DFT results

According to PBEsol+U, CoAgF4 (Cmmm) (remark: not the ground state; doubtful) has a hole mass (harmonic mean over directions) of 1.744 m_e. At the optB88-vdW level, the AgIr2Mg3(110) surface (P4/mmm) (9.0 Å thick film) shows a work function of 4.57 eV.